Calculated properties

r²SCAN predicts that ZrO2:In (Pca2₁, 6.25% cation-site substitution, 1.56% of O sites vacant for charge balance) (polar-phase (111) in-plane lattice, ε_∥ = -2%, this phase in its lowest-energy epitaxial orientation, single quasirandom Zr30In2O63 supercell) (remark: not checked against measurements) has a shortest edge of the pseudocubic cell of 5.055 Å, a middle edge of the pseudocubic cell of 5.076 Å and a longest edge of the pseudocubic cell of 5.247 Å.
LDA predicts that antipolar o-Hf0.5Zr0.5O2 (Pbca) doped with 6.25 cat.% Sc and with H on 3.12% of the anion sites (cell and ions relaxed to zero stress, single Hf15Zr15Sc2O62H2 SQS cell) (remark: not checked against measurements) has a shortest edge of the pseudocubic cell of 4.964 Å, a middle edge of the pseudocubic cell of 5.019 Å and a longest edge of the pseudocubic cell of 5.183 Å.